| crystal | case | functional | calculated gap between the filled and empty levels at Γ (in a periodic sheet of 68 atoms) [eV] |
|---|---|---|---|
| single Cl2 molecule on a free-standing nanoporous h-BN monolayer (one N and its three nearest neighbours removed, 6 pore-edge atoms substituted by O) | translocation transition state | HSE06-D3(BJ) on r²SCAN+rVV10 geometries | 4.22 |